crystal	symmetry	functional	mixing energy relative to GaP and AlP in the F-43m structure [meV per atom]
ordered Al0.5Ga0.5P	P-4m2	SCAN	2.578